DFT results

amorphous HfO2 with 6.7 OH per nm², reaction [C2H3O2]* + Hf(MeCp)2Me(OMe) → Me* + [C2H3O2]Hf(MeCp)2(OMe)* (Hf(MeCp)2Me(OMe) = methoxo(methyl)bis(methylcyclopentadienyl)hafnium) at a full inhibitor layer of acetic acid (bound by AcOH + OH* → C2H3O2* + H2O; 6.7 per nm²), 1.19 nm² cell; r2SCAN+rVV10 (remark: one patch of a glass that a learned potential made; other bonds change too); reacting Hf-O distance at the transition state: 2.40 Å; transition-state C-Hf distance of the reacting pairs, shorter of the two: 2.51 Å; d$_{long}$(C-Hf) of the reacting pairs at the TS: 2.68 Å